1. tetragonal MgPt₉Al₂ [P4/mmm, #123], Cd_Al center, 1 out of 8: DFT-HSE06 electronic DOS in a window of about ±0.4 eV centered on the Fermi energy 0.527 states/eV per atom
2. AlB2-type zirconium diboride, Co_Zr center, 1 out of 8: HSE03 electronic DOS in a window of about ±0.4 eV centered on the Fermi energy 0.138 states/eV per atom, spin polarization P close to the Fermi level -16.28 %, net magnetic moment of the simulation cell (spin only) 2.925 μ_B, maximum atom-resolved spin moment 2.348 μ_B